| Crystal | System | Theory | Remark | Workfunction [eV] |
|---|---|---|---|---|
| NbBiSe4 | ultrathin sheet | PBEsol | - | 5.54 |
| ReWS4 | ultrathin sheet, uniaxially strained in-plane by -2%, normal to a shortest lattice vector | PBE | - | 4.22 |
| WZrSe4 | ultrathin sheet | HSE06 | doubtful: this k-mesh is coarse for a metal | 4.96 |
| HfVS2Se2 | ultrathin sheet | PBE | - | 5.63 |